First-principles data

gas-phase ion-pair formation e⁻ + butyrolactone → C4H5O2⁺ (SMILES O=C1[CH]CCO1) (rearranged) + H⁻ + e⁻, parent molecule: γ-butyrolactone
functional: PBE0-D3(BJ)//ωB97X-D3(BJ)
remark: not checked against measurements
thermodynamic energy threshold E_thr at 0 K: 11.73 eV

electron-capture-induced dissociation of vapor-phase Si(SiCl3) into SiCl3 and Si⁻
functional: B2GP-PLYP-D3(BJ)//ωB97X-D3(BJ)
remark: not checked against measurements
thermodynamic energy threshold E_thr at 0 K: 1.44 eV

the gas-phase ion-pair formation e⁻ + GeMe2Br → GeMeBr⁺ + CH3⁻ + e⁻
functional: B2GP-PLYP-D3(BJ)//ωB97X-D3(BJ)
remark: not checked against measurements
thermodynamic energy threshold E_thr at 0 K: 10.35 eV

the gas-phase ion-pair formation e⁻ + BFBr2 → BFBr⁺ + Br⁻ + e⁻
functional: PBE0-D3(BJ)//ωB97X-D3(BJ)
remark: not checked against measurements
thermodynamic energy threshold E_thr at 0 K: 8.81 eV

the gas-phase dissociative ionization e⁻ + 4-CF3C6H4NH2 → C7H6F2N (SMILES Nc1ccc([C](F)F)cc1) + F⁺ + 2 e⁻, parent molecule: 4-(trifluoromethyl)aniline
functional: ωB97M-V//ωB97X-D3(BJ)
thermodynamic energy threshold E_thr at 0 K: 22.58 eV

gas-phase dissociative ionization e⁻ + SnCl3(NEt2) → SnCl2(NEt2)⁺ (as loosely held pieces) + Cl + 2 e⁻
functional: r2SCAN-D4//ωB97X-D3(BJ)
remark: not checked against measurements
thermodynamic energy threshold E_thr at 0 K: 9.40 eV

gas-phase ion-pair formation e⁻ + TaCl4(OtBu) → TaCl3(OtBu)⁺ + Cl⁻ + e⁻
functional: PBE0-D3(BJ)//ωB97X-D3(BJ)
remark: not checked against measurements
thermodynamic energy threshold E_thr at 0 K: 6.56 eV

gas-phase ion-pair formation e⁻ + HfCp(NH2) → HfCp⁺ + NH2⁻ + e⁻
functional: CCSD(T)//ωB97X-D3(BJ)
remark: not checked against measurements; a ground state's spin is unsure
thermodynamic energy threshold E_thr at 0 K: 9.82 eV

gas-phase ion-pair formation e⁻ + Hf(OMe)4(AsH3) → Hf(OMe)3(AsH3)⁺ + OCH3⁻ + e⁻
functional: ωB97M-V//ωB97X-D3(BJ)
remark: not checked against measurements
thermodynamic energy threshold E_thr at 0 K: 8.12 eV

appearance of Mo⁺ from gas-phase MoCl under electron impact (co-products: Cl + 2 e⁻)
functional: CCSD(T)//ωB97X-D3(BJ)
remark: not checked against measurements
thermodynamic energy threshold E_thr at 0 K: 10.81 eV

IrOF2 + F⁺ + 2e⁻ channel in the electron ionization of gas-phase IrOF3
functional: r2SCAN-D4//ωB97X-D3(BJ)
remark: not checked against measurements
thermodynamic energy threshold E_thr at 0 K: 20.73 eV

the gas-phase dissociative ionization e⁻ + MoCpBr → MoCp + Br⁺ + 2 e⁻
functional: CCSD(T)//ωB97X-D3(BJ)
remark: not checked against measurements
thermodynamic energy threshold E_thr at 0 K: 16.47 eV